Calculated properties

Task: estimate the harmonic transition-state theory on optB88-vdW//rev-vdW-DF2 result for RuF5* → RuF4* + F* on Ru(0001) already carrying 13.8 × 10¹⁴ Al adatoms/cm² (cell cross-section 1.02 nm^2) (remark: the same calculation in rev-vdW-DF2 missed its lab check on clean surfaces' barriers; an adsorbed state may be short-lived; it may split as it lands; may be too fast, as any rise to the separated fragments isn't counted; further bonds break past the saddle).
Answer: log10 k_fwd (s⁻¹) at 200 °C 12.8, log10 k_fwd (s⁻¹) at 300 °C 12.9 and log10 k_fwd (s⁻¹) at 400 °C 13.0

Q: What does harmonic transition-state theory on optB88-vdW//rev-vdW-DF2 give for the reaction Rh(Me-amd)(CO)2* → Rh(CH3NC(CH3)NCH2)(CO)2* + H* on Rh(111) precovered with 10.2 O per nm² (1.57 nm² cell, Me-amd: N,N'-dimethylacetamidinate) (remark: the same calculation in rev-vdW-DF2 missed its lab check on clean surfaces' barriers; may be too fast, as any rise to the separated fragments isn't counted)?
A: The log10 k_fwd (s⁻¹) at 200 °C is 8.2, the log10 k_fwd (s⁻¹) at 300 °C is 9.3 and the log10 k_fwd (s⁻¹) at 400 °C is 10.1.